Calculated properties

compound, space group, case, method, remark, result
reaction ZrCp2Cl* → ZrCp2* + Cl* on Si-terminated ZrSi2(021) (axes c < a < b), -, -, harmonic transition-state theory on RPBE//rev-vdW-DF2, -, "log10 of the forward rate constant in s⁻¹ (200 °C) 4.2; log10 of the forward rate constant in s⁻¹ (300 °C) 5.7; log10 of the forward rate constant in s⁻¹ (400 °C) 6.7; log10 of the backward rate constant in s⁻¹ (300 °C, per site at unit coverages) 3.3"
SiH3Cl adsorbed on bare monoclinic HfO2(-111), -, "coverage 0.76 per nm², intact", ωB97M-V//r²SCAN+rVV10, "not checked against measurements; partly dissociated, with a bond stretched by over 18%; at best metastable, as a reacted form is lower in r2SCAN+rVV10", adsorption energy (negative if bound) -1.74 eV
bilayer of a-Al₂O₃ on top of a-InGaZn₄O₇, -, Ga atom (bonded to 3 O at 1.88 to 2.06 Å and 1 Zn at 2.38 Å; 1.7 Å from the defect's centre; 2.2 Å into the amorphous InGaZn4O7 from the interface) at an O vacancy (charge 0; 1.0 Å into the amorphous InGaZn4O7 from the interface) in a stack, HSE06 ΔSCF, atoms' shifts narrowly missed their lab check; one small model of the interface; includes a wider rearrangement of the stack; atoms move off their sites, core-level Ga 2p binding-energy shift (relative to the mean line inside the amorphous InGaZn4O7 without the defect) -0.49 eV
amorphous Co65Ti35, -, "melt-quenched, begun with parallel moments, atoms at rest", LDA + Kubo-Greenwood on PBEsol geometries, the same calculation in PBEsol missed its lab check on glasses; a learned potential made the glass, residual resistivity of one spin channel alone (spin parallel to the starting moments) 290 μΩ cm; residual resistivity of one spin channel alone (spin antiparallel to the starting moments) 280 μΩ cm
"ZB Al₀.₆₇Sc₀.₃₃N:Zn,O (4.17% of cations replaced by Zn, 4.17% of anions by O)", -, "fully relaxed Al₃₀Sc₁₆Zn₂N₄₆O₂ supercell, one special quasi-random structure", HSE06 on r²SCAN+rVV10 geometries, this method missed its lab check, computed band gap (counting any defect levels) 3.81 eV
tetragonal SrTiO3, I4/mcm, "Ru on Ti's site, charge +1, spin 3/2, about C1 symmetry, nucleus: Ti with 6 O at 1.87 to 2.04 Å, 3.93 Å from the atom with the most spin, mean of 3 alike", DD-PBE0 on HSE06 geometries, not checked against measurements; some of the distortion may be the host's own, quadrupole coupling eQVzz/h of ⁴⁷Ti 10.4 MHz
"MgZnO₂ (Pmc2₁) with 3.12% Nb on the Mg site, 6.6×10²⁰ Nb atoms/cm³", -, "neutral dopants arranged periodically in an ordered alloy, fixed undoped r2SCAN cell, without spin-orbit interaction", TASK on r²SCAN geometries, not checked against measurements, mean energy of the minority-spin Nb d level in the conduction band (above the valence band edge) 6.32 eV; bottom of the minority-spin Nb d level in the conduction band (above the valence band edge) 6.02 eV; top of the minority-spin Nb d level in the conduction band (above the valence band edge) 6.88 eV; filling of the minority-spin Nb d level in the conduction band 0.0 %; share on Nb of the minority-spin Nb d level in the conduction band 62 %
"shorted capacitor of (0001)-oriented wurtzite-type GaN with (001)-oriented, RuO₂-terminated SrRuO₃ electrodes", -, "8 cation planes thick, cubic perovskite SrRuO3 strained to fit the film, single domain, at the interface that the polarization points away from", r²SCAN+rVV10, not checked against measurements; an electrode reconstructed; an interface reacted, distance from the film's outermost cations to the electrode's first plane 2.66 Å; buckling of the electrode's first plane 2.98 Å; Bader charge of the nearer half of the electrode -0.03 e/nm²; mean Bader charge of the film's outermost N -1.27 e; greatest height of the film's N beyond its outermost cations 1.76 Å
Si(100)-(2×1) surface with every surface dimer terminated by one F per atom, -, "etch step Cl(g) → Cl (on its neighbour Si), with none of the surface's bonds parted (the first reaction of Cl• near the Si-Si back bond of (*Si)2SiF2; once the site has reacted with 1 F2), lateral cell area of 1.18 nm²", r²SCAN+rVV10, this method missed its lab check on barriers; a barrierless path may exist; a lower path may exist; another bond may react more easily; its electronic state is in doubt; semilocal DFT tends to lower or remove radicals' barriers; the etchant has already bound at the start; the path was followed in a higher electronic state; the saddle may be that of another motion, activation barrier (from the start of the path) 0.23 eV
theta-aluminum(III) oxide, -, "diffusion of interstitial Pt, path: the lowest for long-range travel along one line, charge +2", PBEsol, not checked against measurements, migration barrier 0.96 eV
"unsupported orthorhombic TiO₂(001) film (α-PbO₂ type, Pbcn, 2 cation layers)", -, "bare slab, Miller indices for a 4.5 × 5.5 × 4.9 Å cell", r²SCAN+rVV10, "not checked against measurements; the film left that phase as it relaxed, and what it became depends on the search; these methods wrongly put other TiO2 phases below rutile", energy relative to the bulk rutile (P42/mnm) phase 881.9 meV per cation
"three-coordinated Si defect (2 × N, 1 × O neighbors) near the interface of Si(001) with Si₂N₂O", -, "3.4 Å into the amorphous Si2N2O from interface 2, total charge 0, reaction: Si• + HF → Si-F + H", HSE06, "one path at one site in one model; the released atom ends up bonded, not free; an end point may not be fully relaxed; the path dips below its start; the reactants have a lower arrangement; not checked against measurements", reaction energy (final less initial state) -1.09 eV
"Si₃N₄ (amorphous, surface NH₂: 4.3 nm⁻², surface NH: 4.3 nm⁻²)", -, "etch step (*N)2SiF2 + HF(g) → (*N)SiF3 + *NH (HF breaking the Si-N back bond, with a neighbouring group of the surface as the proton's relay; once the site has reacted with 1 HF), reacting Si: initial d(Si-F) = 1.59, 1.60 Å, d(Si-N) = 1.72, 1.73 Å, 1.73 Å bond broken, 1.16 nm² supercell", r²SCAN+rVV10, "this method missed its lab check on barriers; its edge-sharing tetrahedra may be unusually reactive; one patch of a glass that a learned potential made; one site of one small amorphous model; the surface is metastable, as it has a lower form", activation barrier (from the adsorbed state) 1.11 eV; transition-state energy (relative to the separated reactants) 0.28 eV; reverse barrier 1.64 eV
amorphous In-Ga oxide (In:Ga = 1:2), -, "Ga atom (bonded to 4 O at 1.84 to 1.91 Å), defect-free, quenched sample 4", r2SCAN, such values missed their lab check; a learned potential made the glass, quadrupole coupling C_Q of ⁷¹Ga 19.0 MHz; field-gradient asymmetry η 0.65
chlorine substituting for Si at the Σ9 (221)[11̄0] symmetric tilt grain boundary in fluorite CoSi₂, -, areal solute density 0.79 atoms/nm², RPBE, not checked against measurements, segregation energy from the same sort of site in bulk CoSi2 (negative if bound) (most stable site) -0.80 eV
"Cl adsorbed on clean diamond C(100)-2×1 with unbuckled dimers, 11.9 atoms/nm²", -, lateral cell area of 1.01 nm², r²SCAN+rVV10, r2SCAN+rVV10's magnetism here may be an artefact, mean Bader charge before the modification (surface C bonded to 1 Cl of the added atoms) -0.04 e; mean Bader charge after the modification (surface C bonded to 1 Cl of the added atoms) 0.14 e; mean length of the intact back bonds to C before the modification (surface C bonded to 1 Cl of the added atoms) 1.469 Å; mean length of the intact back bonds to C after the modification (surface C bonded to 1 Cl of the added atoms) 1.571 Å
bixbyite diindium trioxide, #206, "C dopant on an O site neighboring a Sn dopant on an In site, charge 0, spin 1/2, on the In site with 6 O at a mean 2.18 Å, about C1 symmetry, nucleus: O with 4 In at 2.12 to 2.32 Å, 2.98 Å from the atom with the most spin", r²SCAN on HSE06 geometries, -, quadrupole coupling eQVzz/h of ¹⁷O 3.08 MHz; net spin on the atom (in its Voronoi cell) 0.047 electrons
hexagonal La2O3, P-3m1, "Zn on La's site, charge +1, spin 1, about Cs symmetry, nucleus: Zn with 4 O at 2.00 to 2.09 Å, part of the defect, 3.34 Å from the atom with the most spin", HSE06, "a lower, rearranged state exists; the isotropic part lacks core polarization", isotropic ⁶⁷Zn hyperfine coupling a -2.23 MHz; axial ⁶⁷Zn hyperfine coupling b (A∥ = a + 2b) 0.04 MHz
α-In₂Se₃-type monolayer of In₂Se₂Te (Se-In-Te-In-Se from the bottom), -, "search in a 1×1 supercell, lowest structure kept, polar-phase lattice, SG C2", r²SCAN+rVV10, "not checked against measurements; only roughly relaxed, and may have returned to the polar or another known form", energy relative to the polar form -52.00 meV per 5-atom cell; magnitude of the electrostatic potential step across it 0.03 V; thickness between its outer atomic planes 6.70 Å
gas-phase dissociative electron attachment e⁻ + Ti(tBu)(OMe)3 → Ti(tBu)(OMe)2 + OCH3⁻, -, -, r²SCAN-D4//ωB97X-D3(BJ), not checked against measurements, thermochemical threshold energy at 0 K 3.09 eV
the reaction SiH3N(CH3)2* → SiH2N(CH3)2* + H* on Si-terminated PtSi(011) (axes b < a < c) precovered with 3.8 N(CH3)2 per nm², -, 1.58 nm² cell, rev-vdW-DF2, this method missed its lab check on clean surfaces' barriers, activation barrier from the adsorbed reactant 0.30 eV
reactant complex of the gas-phase reaction Si(CH3)2(N(CH3)2)2 + Si(NH2)(OSiH3)3 → Si(CH3)2(NH2)(N(CH3)2) + Si(OSiH3)3(N(CH3)2), -, singlet; second reactant: a molecular model of an amino group on oxide; surface modeled: silicon oxynitride, ωB97X-D3(BJ), -, Si-N distance (longer bond that the reaction forms) 4.10 Å; Si-N Mayer bond order (longer bond that the reaction forms) 0.00
single tungsten atom adsorbed on the Si-terminated (101) facet of C11b-structured WSi₂, -, "unreconstructed, termination with the lowest surface energy", PBEsol, not checked against measurements; this ideal face wouldn't be stable in equilibrium; may not be converged with the cell's size, "effective formation energy (against the bulk, stoichiometric crystal at 300 °C) 2.23 eV"
gaseous SnCl2(NHMe2), -, name: dichloro(dimethylamine)tin, binary-encounter-Bethe (BEB) theory on G0W0 levels//ωB97X-D3(BJ), not checked against measurements, total electron-impact ionization cross section at 10 eV 0.215 Å²; total electron-impact ionization cross section at 12 eV 1.25 Å²; total electron-impact ionization cross section at 15 eV 3.96 Å²; total electron-impact ionization cross section at 20 eV 8.67 Å²; total electron-impact ionization cross section at 30 eV 15.0 Å²; total electron-impact ionization cross section at 50 eV 19.6 Å²